Relaxed structures from a DFT study of As on Al's site at the intrinsic stacking fault on (111) in AlN (F-43m)

They can include metastable forms, forms that only their symmetry keeps from distorting, and reference structures, such as a clean host or a free molecule. Many lattices were held, and may come from another functional. Learned potentials proposed many of the starting structures, and made any amorphous part.

A periodic cell with the fault and a point defect at one site (131 Al, 1 As and 132 N atoms), relaxed in r2SCAN:
264
Lattice="9.2651 -5.3492 0 0 10.6984 0 0 0 27.6933" pbc="T T T"
Al 7.723 -2.682 0.022
Al 3.089 -0.009 0.023
Al 6.177 -0.008 0.022
Al 1.546 2.667 0.022
Al 4.632 2.667 0.021
Al 7.72 2.667 0.022
Al 0.001 5.342 0.021
Al 3.089 5.342 0.02
Al 6.177 5.342 0.021
Al 1.544 8.016 0.022
Al 4.634 8.016 0.022
Al 0.001 10.69 0.022
N 7.723 -2.677 1.913
N 3.089 -0.004 1.915
N 6.177 -0.003 1.914
N 1.546 2.672 1.913
N 4.632 2.672 1.913
N 7.72 2.672 1.913
N 0 5.347 1.913
N 3.089 5.347 1.911
N 6.178 5.347 1.913
N 1.544 8.021 1.913
N 4.634 8.021 1.913
N 0.001 10.695 1.914
Al 6.178 -3.568 2.541
Al 4.633 -0.894 2.543
Al 7.722 -0.894 2.541
Al 0.002 1.781 2.54
Al 3.089 1.78 2.541
Al 6.176 1.781 2.54
Al 1.545 4.456 2.539
Al 4.633 4.456 2.539
Al 7.721 4.456 2.541
Al 0 7.131 2.541
Al 3.089 7.131 2.54
Al 1.545 9.804 2.543
N 6.179 -3.563 4.432
N 1.545 -0.89 4.435
N 4.633 -0.89 4.435
N 7.721 -0.889 4.432
N 0.003 1.786 4.431
N 3.089 1.785 4.432
N 6.175 1.786 4.431
N 9.264 1.786 4.432
N 1.545 4.461 4.43
N 4.633 4.461 4.43
N 7.722 4.461 4.432
N 3.089 7.136 4.431
Al 7.725 -4.453 5.058
Al 3.089 -1.78 5.063
Al 6.178 -1.78 5.062
Al 1.546 0.894 5.06
Al 4.632 0.894 5.06
Al 7.718 0.896 5.058
Al 0.001 3.57 5.058
Al 3.089 3.57 5.056
Al 6.177 3.57 5.058
Al 1.544 6.245 5.056
Al 4.634 6.245 5.056
Al 0 8.918 5.062
N 7.729 -4.446 6.947
N 7.715 0.903 6.947
N 0.002 3.576 6.948
N 3.089 3.575 6.946
N 6.176 3.576 6.948
N 1.543 6.251 6.946
N 4.635 6.251 6.946
N 3.089 -1.775 6.957
N 6.179 -1.776 6.955
N 1.546 0.897 6.952
N 4.632 0.897 6.952
N -0.001 8.923 6.955
Al 4.634 -2.667 7.582
Al 7.725 -2.665 7.58
Al 0.003 0.008 7.581
Al 3.089 0.009 7.585
Al 6.175 0.008 7.581
Al 9.259 0.013 7.567
Al 1.546 2.682 7.573
Al 4.632 2.682 7.573
Al 7.718 2.684 7.58
Al 3.089 5.361 7.567
Al 6.184 5.363 7.567
Al 1.544 8.031 7.582
N 9.25 0.023 9.45
N 6.193 5.372 9.45
N 4.633 -2.664 9.476
N 7.727 -2.659 9.474
N 0.005 0.012 9.476
N 3.089 0.016 9.482
N 6.173 0.012 9.476
N 1.546 2.686 9.464
N 4.633 2.686 9.463
N 7.716 2.69 9.474
N 3.089 5.364 9.453
N 1.545 8.035 9.476
Al 6.182 -3.552 10.101
Al 1.546 -0.882 10.105
Al 4.632 -0.882 10.105
Al 7.722 -0.875 10.099
Al 0.005 1.797 10.101
Al 3.089 1.805 10.103
Al 6.173 1.797 10.101
Al 9.261 1.797 10.101
Al 1.528 4.481 10.061
Al 4.65 4.481 10.061
Al 7.722 4.474 10.099
Al 3.089 7.139 10.104
N 1.499 4.494 11.922
N 4.679 4.494 11.922
N 6.185 -3.547 11.992
N 1.549 -0.879 12.002
N 4.629 -0.879 12.002
N 7.718 -0.875 11.995
N 0.009 1.794 12.002
N 3.089 1.828 12.015
N 6.17 1.794 12.001
N 9.258 1.802 11.992
N 7.725 4.475 11.995
N 3.089 7.141 11.999
Al 3.089 3.682 12.54
Al 7.723 -4.442 12.621
Al 3.089 -1.779 12.628
Al 6.181 -1.77 12.623
Al 1.553 0.906 12.61
Al 4.625 0.906 12.609
Al 7.72 0.907 12.621
Al 0.007 3.586 12.607
Al 6.171 3.586 12.606
Al 9.262 3.58 12.623
Al 1.543 6.249 12.63
Al 4.635 6.249 12.63
N 3.089 4.113 14.265
N 7.741 -4.442 14.511
N 3.089 -1.78 14.516
N 6.207 -1.761 14.511
N 1.53 0.827 14.523
N 4.65 0.825 14.522
N 7.702 0.907 14.511
N 0.02 3.579 14.503
N 6.158 3.579 14.503
N 9.237 3.588 14.511
N 1.48 6.345 14.514
N 4.698 6.345 14.514
Al 6.219 -3.529 15.135
Al 4.645 -0.948 15.146
Al 7.738 -0.875 15.125
Al 0.002 1.8 15.136
Al 6.176 1.8 15.135
Al 9.225 1.82 15.135
Al 7.705 4.474 15.125
Al 1.543 4.552 15.085
Al 4.634 4.552 15.085
Al 3.089 7.126 15.109
Al 1.533 9.751 15.147
As 3.09 1.826 15.188
N 4.644 -0.931 17.028
N 7.731 -0.906 17.015
N 0.014 1.762 17.021
N 6.163 1.761 17.021
N 9.251 1.769 17.023
N 1.555 4.435 16.99
N 4.623 4.435 16.99
N 7.712 4.443 17.015
N 3.089 7.111 17.006
N 6.193 7.118 17.023
N 1.534 9.767 17.028
N 3.089 1.668 17.153
Al 6.195 -1.808 17.643
Al 7.719 0.873 17.638
Al 9.248 3.541 17.643
Al 0.014 3.552 17.626
Al 3.089 3.551 17.635
Al 6.165 3.552 17.626
Al 1.544 6.224 17.618
Al 4.635 6.223 17.618
Al 7.724 6.222 17.638
Al 3.089 8.885 17.638
Al 1.508 0.824 17.689
Al 4.67 0.824 17.689
N 6.185 -1.804 19.535
N 7.72 0.87 19.532
N 0.006 3.546 19.523
N 3.089 3.54 19.525
N 6.172 3.546 19.523
N 9.258 3.545 19.535
N 1.545 6.22 19.517
N 4.634 6.22 19.517
N 7.724 6.219 19.532
N 3.089 8.894 19.531
N 1.532 0.859 19.565
N 4.646 0.859 19.565
Al 3.089 5.33 20.148
Al 7.729 -2.696 20.158
Al 3.089 -0.027 20.173
Al 6.189 -0.028 20.179
Al 1.543 2.652 20.163
Al 4.635 2.652 20.163
Al 7.714 2.653 20.158
Al 0.003 5.33 20.152
Al 6.175 5.329 20.152
Al 9.254 5.321 20.179
Al 1.542 8.002 20.153
Al 4.636 8.002 20.153
N 0.002 5.332 22.046
N 3.089 5.332 22.042
N 6.176 5.332 22.046
N 1.544 8.005 22.047
N 4.635 8.005 22.047
N 7.726 -2.693 22.051
N 3.089 -0.021 22.061
N 6.182 -0.022 22.065
N 1.546 2.657 22.054
N 4.632 2.657 22.053
N 7.717 2.656 22.05
N 9.261 5.328 22.065
Al 4.635 -0.912 22.684
Al 7.727 -0.911 22.683
Al 0.002 1.765 22.683
Al 3.089 1.765 22.682
Al 6.176 1.765 22.683
Al 9.264 1.766 22.675
Al 1.546 4.442 22.676
Al 4.632 4.442 22.676
Al 7.716 4.438 22.683
Al 3.089 7.115 22.674
Al 6.179 7.115 22.675
Al 1.543 9.786 22.684
N 4.634 -0.906 24.573
N 7.725 -0.905 24.573
N 0.002 1.77 24.573
N 3.089 1.769 24.573
N 6.176 1.77 24.573
N 1.546 4.446 24.568
N 4.632 4.446 24.568
N 7.719 4.444 24.572
N 0 7.119 24.568
N 3.089 7.119 24.566
N 6.179 7.119 24.568
N 1.544 9.792 24.574
Al 6.179 -1.796 25.197
Al 1.545 0.878 25.199
Al 4.633 0.878 25.199
Al 7.722 0.879 25.197
Al 0.003 3.554 25.198
Al 3.089 3.554 25.196
Al 6.175 3.554 25.198
Al 9.264 3.553 25.197
Al 1.545 6.229 25.195
Al 4.634 6.229 25.195
Al 7.722 6.228 25.197
Al 3.089 8.902 25.198
N 6.178 -1.792 27.088
N 1.545 0.883 27.089
N 4.633 0.883 27.089
N 7.721 0.884 27.088
N 0.002 3.558 27.089
N 3.089 3.558 27.087
N 6.176 3.558 27.088
N 1.545 6.233 27.086
N 4.634 6.233 27.086
N 7.722 6.233 27.088
N 0 8.907 27.088
N 3.089 8.906 27.089

A periodic cell with the fault and a point defect at one site (131 Al, 1 As and 132 N atoms), relaxed in r2SCAN:
264
Lattice="9.2651 -5.3492 0 0 10.6984 0 0 0 27.6933" pbc="T T T"
Al 4.636 -2.672 0.018
Al 7.725 -2.674 0.018
Al 0.004 0.001 0.016
Al 3.092 0.002 0.018
Al 6.182 0.001 0.019
Al 1.549 2.675 0.018
Al 4.638 2.676 0.02
Al 7.726 2.675 0.018
Al 0.005 5.349 0.018
Al 3.093 5.351 0.019
Al 6.181 5.351 0.018
Al 1.548 8.025 0.018
N 4.633 -2.674 1.909
N 7.721 -2.675 1.909
N 0 -0.001 1.908
N 3.089 0 1.909
N 6.178 0 1.91
N 1.545 2.673 1.909
N 4.634 2.675 1.911
N 7.722 2.674 1.91
N 0.001 5.348 1.909
N 3.09 5.349 1.91
N 6.177 5.349 1.91
N 1.545 8.023 1.909
Al 6.176 -3.566 2.537
Al 1.544 -0.892 2.535
Al 4.632 -0.891 2.536
Al 7.721 -0.892 2.537
Al 0 1.782 2.535
Al 3.089 1.783 2.537
Al 6.178 1.783 2.539
Al 1.545 4.456 2.536
Al 4.633 4.458 2.539
Al 7.721 4.457 2.536
Al 0 7.13 2.537
Al 3.089 7.132 2.537
N 9.261 -3.569 4.426
N 4.628 -0.892 4.427
N 7.717 -0.894 4.429
N 3.086 1.781 4.429
N 6.175 1.781 4.431
N 9.262 1.779 4.428
N 1.542 4.453 4.427
N 4.63 4.456 4.431
N 7.717 4.455 4.428
N 3.085 7.13 4.429
N 6.172 7.131 4.428
N 1.54 9.804 4.426
Al 6.17 -1.784 5.054
Al 9.262 -1.786 5.054
Al 1.54 0.889 5.053
Al 4.629 0.89 5.057
Al 7.718 0.889 5.059
Al 3.086 3.564 5.057
Al 6.173 3.564 5.06
Al 9.261 3.562 5.053
Al 1.541 6.235 5.054
Al 4.629 6.239 5.059
Al 7.716 6.238 5.053
Al 3.084 8.913 5.054
N 6.163 -1.783 6.944
N 9.257 -1.789 6.945
N 1.537 0.887 6.943
N 4.626 0.89 6.949
N 3.084 3.561 6.949
N 9.257 3.559 6.942
N 1.538 6.229 6.944
N 7.711 6.237 6.942
N 3.079 8.911 6.945
N 7.714 0.887 6.952
N 6.169 3.562 6.953
N 4.625 6.238 6.952
Al 7.706 -2.676 7.564
Al 3.081 -0.003 7.57
Al 6.168 -0.003 7.578
Al 9.258 -0.008 7.576
Al 1.538 2.67 7.57
Al 4.624 2.67 7.581
Al 7.715 2.67 7.579
Al 3.082 5.343 7.578
Al 6.17 5.346 7.579
Al 9.255 5.343 7.564
Al 1.536 8.011 7.564
Al 4.622 8.022 7.577
N 7.693 -2.673 9.447
N 1.532 7.999 9.447
N 3.078 -0.005 9.46
N 6.164 -0.002 9.472
N 9.255 -0.012 9.47
N 1.534 2.668 9.46
N 4.618 2.666 9.479
N 7.711 2.669 9.473
N 3.08 5.339 9.472
N 6.167 5.344 9.473
N 9.252 5.342 9.45
N 4.617 8.021 9.471
Al 9.236 -3.564 10.059
Al 4.618 -0.895 10.097
Al 7.707 -0.899 10.096
Al 3.069 1.772 10.1
Al 6.168 1.78 10.101
Al 9.255 1.772 10.097
Al 1.534 4.447 10.097
Al 4.625 4.452 10.101
Al 7.715 4.454 10.101
Al 3.074 7.124 10.096
Al 6.162 7.129 10.097
Al 1.532 9.781 10.059
N 9.211 -3.545 11.919
N 1.535 9.749 11.919
N 4.619 -0.89 11.998
N 7.704 -0.897 11.992
N 3.049 1.761 12.012
N 6.163 1.78 11.998
N 9.252 1.766 11.989
N 1.538 4.445 11.998
N 4.623 4.447 11.998
N 7.713 4.453 11.996
N 3.075 7.12 11.992
N 6.156 7.129 11.989
Al 1.444 0.833 12.538
Al 6.162 -1.79 12.618
Al 9.251 -1.799 12.603
Al 4.615 0.891 12.606
Al 7.711 0.881 12.62
Al 3.079 3.552 12.606
Al 6.173 3.564 12.625
Al 9.259 3.56 12.627
Al 1.531 6.231 12.618
Al 4.619 6.237 12.62
Al 7.712 6.238 12.627
Al 3.068 8.911 12.603
N 1.069 0.616 14.263
N 6.153 -1.775 14.508
N 9.263 -1.807 14.5
N 4.696 0.909 14.519
N 7.716 0.854 14.508
N 9.206 3.457 14.511
N 3.136 3.613 14.519
N 6.173 3.563 14.513
N 1.539 6.216 14.508
N 7.598 6.243 14.511
N 4.598 6.254 14.508
N 3.067 8.924 14.5
Al 9.181 -3.613 15.082
Al 4.616 -0.901 15.133
Al 7.713 -0.915 15.122
Al 9.252 1.728 15.132
Al 6.23 1.799 15.143
Al 1.529 4.447 15.132
Al 4.674 4.495 15.143
Al 7.725 4.46 15.106
Al 3.065 7.136 15.122
Al 6.123 7.148 15.132
Al 1.462 9.757 15.082
As 3.05 1.761 15.184
N 6.179 -3.548 17.02
N 1.556 -0.874 16.987
N 4.642 -0.871 17.018
N 7.736 -0.895 17.012
N 0.022 1.783 16.987
N 6.214 1.791 17.025
N 1.567 4.454 17.018
N 4.659 4.485 17.025
N 7.736 4.465 17.003
N 0.018 7.124 17.02
N 3.094 7.145 17.012
N 3.185 1.838 17.148
Al 7.732 -4.451 17.615
Al 3.092 -1.768 17.623
Al 6.189 -1.774 17.635
Al 1.554 0.896 17.632
Al 7.749 0.886 17.64
Al 0.016 3.56 17.623
Al 6.201 3.579 17.634
Al 1.559 6.245 17.635
Al 4.643 6.266 17.64
Al 0.013 8.92 17.615
Al 4.707 0.891 17.685
Al 3.126 3.629 17.685
N 7.735 -4.451 19.514
N 3.099 -1.772 19.52
N 6.191 -1.774 19.529
N 1.563 0.901 19.522
N 7.739 0.892 19.532
N 0.017 3.568 19.52
N 6.192 3.573 19.527
N 1.561 6.246 19.529
N 4.644 6.254 19.532
N 0.015 8.922 19.514
N 4.663 0.893 19.562
N 3.106 3.59 19.562
Al 7.736 -2.671 20.149
Al 0.013 0.006 20.144
Al 1.556 8.032 20.148
Al 4.644 -2.661 20.154
Al 3.105 0.006 20.159
Al 6.203 0 20.176
Al 1.559 2.684 20.159
Al 4.652 2.684 20.169
Al 7.738 2.68 20.15
Al 0.019 5.35 20.154
Al 3.103 5.37 20.176
Al 6.191 5.359 20.15
N 4.643 -2.665 22.047
N 7.733 -2.671 22.043
N 0.011 0.005 22.039
N 3.099 0.006 22.05
N 1.556 2.679 22.05
N 7.734 2.679 22.043
N 0.015 5.351 22.047
N 6.188 5.356 22.043
N 1.555 8.03 22.043
N 6.194 0.003 22.061
N 4.647 2.681 22.058
N 3.101 5.36 22.061
Al 6.187 -3.56 22.672
Al 1.554 -0.886 22.672
Al 4.644 -0.885 22.68
Al 7.737 -0.89 22.679
Al 0.011 1.786 22.672
Al 3.101 1.788 22.679
Al 6.192 1.788 22.68
Al 1.557 4.462 22.68
Al 4.646 4.465 22.68
Al 7.732 4.462 22.67
Al 0.012 7.136 22.672
Al 3.099 7.143 22.679
N 6.184 -3.562 24.564
N 1.551 -0.888 24.564
N 4.64 -0.887 24.57
N 7.731 -0.891 24.569
N 0.008 1.785 24.564
N 3.097 1.786 24.569
N 6.187 1.786 24.57
N 1.553 4.46 24.57
N 4.642 4.462 24.57
N 7.729 4.461 24.563
N 0.009 7.134 24.564
N 3.096 7.138 24.569
Al 7.728 -4.455 25.191
Al 3.095 -1.778 25.195
Al 6.184 -1.78 25.194
Al 1.551 0.894 25.193
Al 4.641 0.895 25.196
Al 7.73 0.893 25.194
Al 0.009 3.567 25.195
Al 3.097 3.569 25.196
Al 6.186 3.57 25.195
Al 1.552 6.244 25.194
Al 4.64 6.246 25.194
Al 0.007 8.917 25.191
N 7.725 -4.456 27.083
N 3.092 -1.781 27.085
N 6.181 -1.782 27.085
N 1.549 0.893 27.083
N 4.638 0.894 27.086
N 7.727 0.892 27.085
N 0.005 3.566 27.085
N 3.094 3.568 27.086
N 6.182 3.568 27.086
N 1.549 6.242 27.085
N 4.637 6.243 27.085
N 0.004 8.916 27.083

A periodic cell with the fault and a point defect at one site (131 Al, 1 As and 132 N atoms), relaxed in r2SCAN:
264
Lattice="9.2651 -5.3492 0 0 10.6984 0 0 0 27.6933" pbc="T T T"
Al 9.258 -5.346 0.019
Al 4.627 -2.672 0.018
Al 7.714 -2.672 0.018
Al 3.082 0.004 0.018
Al 6.171 0.003 0.016
Al 9.259 0.004 0.018
Al 1.537 2.678 0.02
Al 4.626 2.677 0.018
Al 7.715 2.677 0.018
Al 3.082 5.352 0.019
Al 6.17 5.351 0.018
Al 1.539 8.028 0.018
N 9.262 -5.348 1.91
N 7.718 -2.674 1.91
N 3.086 0.001 1.909
N 6.175 0 1.907
N 9.263 0.001 1.91
N 1.541 2.676 1.911
N 4.629 2.674 1.909
N 7.719 2.675 1.909
N 3.085 5.35 1.91
N 6.174 5.349 1.909
N 1.542 8.025 1.909
N 4.63 8.024 1.909
Al 9.262 -3.566 2.539
Al 1.543 -0.89 2.536
Al 4.631 -0.891 2.535
Al 7.719 -0.891 2.536
Al 3.086 1.784 2.537
Al 6.175 1.783 2.535
Al 9.264 1.784 2.537
Al 1.541 4.459 2.539
Al 4.63 4.457 2.536
Al 7.719 4.458 2.537
Al 3.086 7.133 2.537
Al 6.174 7.132 2.537
N 1.547 -0.891 4.427
N 4.635 -0.894 4.426
N 7.723 -0.894 4.428
N 0 1.782 4.431
N 3.089 1.782 4.429
N 6.179 1.781 4.426
N 1.544 4.457 4.431
N 4.633 4.454 4.427
N 7.722 4.456 4.429
N 0.003 7.132 4.428
N 3.09 7.13 4.429
N 6.178 7.129 4.428
Al 3.091 -1.784 5.054
Al 6.179 -1.786 5.053
Al 1.545 0.891 5.057
Al 4.635 0.889 5.053
Al 7.724 0.89 5.053
Al 0.001 3.564 5.06
Al 3.089 3.564 5.057
Al 6.178 3.563 5.054
Al 1.546 6.24 5.059
Al 4.634 6.236 5.054
Al 7.722 6.238 5.059
Al 0.004 8.915 5.054
N 3.096 -1.787 6.945
N 6.183 -1.79 6.942
N 1.549 0.89 6.948
N 4.638 0.887 6.943
N 7.729 0.888 6.942
N 3.091 3.562 6.948
N 6.183 3.56 6.945
N 4.637 6.229 6.944
N 0.012 8.916 6.944
N 0.006 3.562 6.953
N 1.55 6.238 6.951
N 7.725 6.236 6.951
Al 7.726 -2.679 7.578
Al 0.007 -0.002 7.577
Al 3.094 -0.002 7.57
Al 6.185 -0.005 7.564
Al 1.551 2.67 7.581
Al 4.637 2.67 7.57
Al 7.734 2.674 7.564
Al 0.005 5.346 7.579
Al 3.093 5.344 7.578
Al 6.182 5.342 7.576
Al 1.553 8.022 7.576
Al 4.639 8.012 7.564
N 7.747 2.677 9.447
N 4.643 8 9.447
N 7.729 -2.679 9.472
N 0.011 -0.002 9.472
N 3.097 -0.004 9.46
N 6.188 -0.007 9.45
N 1.557 2.667 9.478
N 4.641 2.669 9.46
N 0.008 5.345 9.472
N 3.095 5.34 9.472
N 6.185 5.338 9.47
N 1.558 8.022 9.47
Al 1.557 -0.894 10.097
Al 4.643 -0.917 10.059
Al 7.725 -0.894 10.101
Al 0.007 1.78 10.101
Al 3.105 1.773 10.1
Al 6.204 1.786 10.059
Al 4.641 4.448 10.097
Al 1.55 4.452 10.101
Al 7.733 4.45 10.096
Al 0.013 7.13 10.097
Al 3.101 7.125 10.096
Al 6.185 7.122 10.097
N 4.64 -0.948 11.919
N 6.23 1.806 11.919
N 1.556 -0.889 11.997
N 7.727 -0.895 11.996
N 0.012 1.782 11.998
N 3.125 1.762 12.012
N 1.552 4.448 11.998
N 4.637 4.447 11.998
N 7.736 4.453 11.992
N 0.019 7.13 11.988
N 3.1 7.121 11.992
N 6.188 7.117 11.988
Al 4.731 0.835 12.538
Al 3.107 -1.786 12.603
Al 6.182 -1.788 12.626
Al 1.559 0.892 12.606
Al 7.728 0.891 12.626
Al 0.002 3.565 12.624
Al 3.096 3.553 12.606
Al 6.189 3.552 12.603
Al 1.557 6.238 12.62
Al 4.644 6.233 12.618
Al 7.729 6.232 12.62
Al 0.013 8.91 12.618
N 5.103 0.621 14.264
N 6.234 -1.889 14.51
N 3.108 -1.772 14.5
N 1.477 0.909 14.518
N 7.842 0.896 14.51
N 6.178 3.545 14.5
N 0.002 3.565 14.513
N 3.04 3.615 14.519
N 4.636 6.218 14.508
N 7.724 6.206 14.508
N 1.577 6.256 14.508
N 0.022 8.925 14.508
Al 9.21 -3.548 15.143
Al 1.559 -0.899 15.132
Al 4.713 -0.939 15.082
Al 7.715 -0.888 15.106
Al 6.259 1.739 15.082
Al 4.646 4.45 15.132
Al 7.727 4.437 15.122
Al 1.502 4.497 15.143
Al 0.052 7.15 15.132
Al 3.11 7.139 15.122
Al 6.188 7.08 15.132
As 3.125 1.763 15.184
N 9.226 -3.555 17.024
N 1.533 -0.868 17.017
N 4.619 -0.871 16.987
N 7.704 -0.881 17.002
N 6.153 1.786 16.987
N 9.261 1.804 17.019
N 1.516 4.488 17.024
N 4.608 4.457 17.017
N 7.704 4.458 17.012
N 3.081 7.148 17.012
N 6.157 7.127 17.019
N 2.991 1.841 17.149
Al 3.083 -1.764 17.623
Al 6.162 -1.775 17.615
Al 9.239 -1.767 17.634
Al 4.621 0.899 17.633
Al 7.707 0.901 17.615
Al 6.159 3.563 17.623
Al 9.251 3.578 17.635
Al 4.616 6.248 17.635
Al 7.691 6.238 17.64
Al 1.532 6.269 17.64
Al 1.468 0.894 17.685
Al 3.049 3.633 17.686
N 3.075 -1.768 19.52
N 6.16 -1.773 19.514
N 9.248 -1.772 19.527
N 4.612 0.904 19.522
N 7.705 0.902 19.514
N 6.158 3.571 19.52
N 9.248 3.579 19.529
N 4.614 6.25 19.529
N 7.7 6.245 19.532
N 1.531 6.258 19.532
N 1.511 0.896 19.562
N 3.068 3.593 19.562
Al 4.618 -2.663 20.148
Al 6.162 0.009 20.145
Al 7.704 2.682 20.148
Al 7.702 -2.666 20.15
Al 3.07 0.01 20.159
Al 9.249 0.013 20.15
Al 1.523 2.688 20.169
Al 4.615 2.687 20.159
Al 3.071 5.373 20.176
Al 6.156 5.353 20.154
Al 9.236 5.353 20.176
Al 1.531 8.041 20.154
N 4.62 -2.665 22.042
N 7.706 -2.667 22.043
N 3.075 0.009 22.05
N 6.164 0.008 22.039
N 9.251 0.01 22.043
N 4.618 2.682 22.05
N 7.706 2.682 22.043
N 6.16 5.354 22.047
N 1.532 8.036 22.047
N 1.528 2.685 22.058
N 3.074 5.363 22.062
N 9.246 5.355 22.061
Al 9.248 -3.558 22.68
Al 1.531 -0.882 22.679
Al 4.621 -0.883 22.672
Al 7.708 -0.884 22.67
Al 3.074 1.792 22.679
Al 6.164 1.789 22.672
Al 9.252 1.793 22.672
Al 1.529 4.469 22.68
Al 4.618 4.465 22.679
Al 7.703 4.462 22.679
Al 3.076 7.146 22.679
Al 6.162 7.139 22.672
N 9.253 -3.56 24.57
N 1.534 -0.885 24.569
N 4.624 -0.886 24.564
N 7.711 -0.886 24.563
N 3.078 1.789 24.569
N 6.167 1.788 24.564
N 9.256 1.79 24.564
N 1.533 4.465 24.57
N 4.622 4.463 24.57
N 7.709 4.461 24.569
N 3.079 7.141 24.569
N 6.166 7.137 24.564
Al 3.08 -1.776 25.195
Al 6.168 -1.778 25.191
Al 9.254 -1.777 25.195
Al 1.534 0.898 25.196
Al 4.623 0.897 25.193
Al 7.712 0.897 25.191
Al 3.077 3.572 25.196
Al 6.166 3.569 25.195
Al 9.255 3.572 25.194
Al 1.535 6.248 25.194
Al 4.623 6.246 25.194
Al 7.71 6.245 25.194
N 3.082 -1.779 27.085
N 6.17 -1.78 27.083
N 9.258 -1.779 27.086
N 1.537 0.895 27.086
N 4.626 0.895 27.083
N 7.715 0.895 27.083
N 3.081 3.569 27.086
N 6.169 3.568 27.085
N 9.259 3.57 27.085
N 1.538 6.245 27.085
N 4.626 6.244 27.085
N 7.713 6.243 27.085
